First-principles data

an independent-particle absorption spectrum (r²SCAN, shifted to HSE06's gap) gives ScIn(BO<sub>3</sub>)<sub>2</sub> (R-3) (gap: HSE06, wavelength: 589, thickness: 500) a calculated optical absorption edge minus bandgap of 0.33 eV, a n(589 nm) of 1.84 and a birefringence at a wavelength of 589 nm of 0.073.